First-principles data

PBEsol on HSE06 geometries gives the nitrogen-hydrogen pair (N_O–H_i) in monoclinic ZrO2 (charge -1, spin 1/2, on the O site with 3 Zr at a mean 2.09 Å, about C1 symmetry, nucleus: Zr with 7 O at 2.09 to 2.27 Å, 3.3 Å from the atom with the most spin) (remark: hardly checked against measurements for such a metal; this charge is never the stable one; the orbital term is left out, and may be large; the isotropic part lacks core polarization) a ⁹¹Zr anisotropic hyperfine coupling constant b (A∥ = a + 2b) of -5.72 MHz.